Calculated properties

Compound  Symmetry  System  Functional  Remark  Harmonic average of the effective mass of holes over crystal directions [m_e]
hafnium(IV) silicate (HfSiO<sub>4</sub>)  Cmmm  at 6 gigapascals  PW91  -  1.684
SnWO<sub>5</sub>  Pm  ε<sub>biax</sub> = +0.75% in the (001) plane  DFT-PBEsol  doubtful: the gap is so narrow that the bands may be inverted  2.117
YInN<sub>2</sub>  P-3m1  at 4 gigapascals  DFT-PBEsol  -  0.427
SiMoN<sub>2</sub>H<sub>4</sub>  Amm2  -  DFT (LDA)  -  0.870
LaBrCl<sub>2</sub>  Pm  -  PBE+D3  doubtful  1.192
In4TeSeS2  -  2D form, uniaxial ΔL/L0 = +1% along the in-plane direction orthogonal to a shortest lattice vector  GLLB-SC  -  0.295
Pb<sub>2</sub>HfTiO<sub>6</sub>  P4/mmm  -  DFT-PBE  -  0.442
TlAg3Se2  C2/m  -0.8% biaxial strain in the (001) plane  DFT-PBE  doubtful  0.299